First-principles data

[LDA] PtSSe [No. 2], P-1 order with 54% unlike pairs (remark: doubtful: it includes the strain energy of another functional's geometry): ΔE vs. C2/m order = -1.021 meV per atom
[r2SCAN] LuAg2GaO4 [P1] (remark: doubtful: it includes the strain energy of another functional's geometry): ΔE vs. C2/m order = -9.892 meV per atom
[SCAN] ordered SrHf₀.₅Zr₀.₅O₃ [No. 53] (remark: doubtful: it includes the strain energy of another functional's geometry): ΔE vs. C2/m order = 0.998 meV per atom
[LAK] ordered Sc₀.₅In₀.₅N [No. 5] (remark: doubtful: it includes the strain energy of another functional's geometry): ΔE vs. C2/m order = 1.388 meV per atom
[LAK] ordered PbSe₀.₅Te₀.₅ [No. 8] (remark: doubtful: it includes the strain energy of another functional's geometry): ΔE vs. C2/m order = -7.446 meV per atom
[LDA] SnZnNa₂O₄ [No. 1]: ΔE vs. C2/m order = 14.02 meV per atom
[PET-MAD-S 1.6 (machine-learned potential)] ScYN₂ [No. 166]: ΔE vs. C2/m order = -14.55 meV per atom
[MACE-MPA-0 (machine-learned potential)] Pb3Se2Te [C2/c]: ΔE vs. C2/m order = 3.250 meV per atom
[r2SCAN] Hf2CN [Cm] (remark: doubtful: it includes the strain energy of another functional's geometry): ΔE vs. C2/m order = -0.627 meV per atom
[LDA+U] TiCoLi₂O₄ [No. 2] (remark: doubtful: it includes the strain energy of another functional's geometry): ΔE vs. C2/m order = 52.44 meV per atom
[BLYP] MoSeTe [No. 44], Imm2 order with 65% unlike pairs (remark: doubtful: it includes the strain energy of another functional's geometry): ΔE vs. C2/m order = 0.074 meV per atom
[PBE] Pb₄AsTe₂Br [No. 1], Cm order: ΔE vs. C2/m order = 0.601 meV per atom
[PBE] In₂ScYN₄ [No. 1]: ΔE vs. C2/m order = 11.04 meV per atom
[MACE-MPA-0 (machine-learned potential)] CrTi₂N₃ [No. 71]: ΔE vs. C2/m order = -14.79 meV per atom
[PBE] In₂Sc₂YN₅ [No. 1] (remark: doubtful: it includes the strain energy of another functional's geometry): ΔE vs. C2/m order = 4.765 meV per atom
[rSCAN] TaPb₂FeO₆ [No. 51] (remark: not the ground state; doubtful: it includes the strain energy of another functional's geometry): ΔE vs. C2/m order = 25.29 meV per atom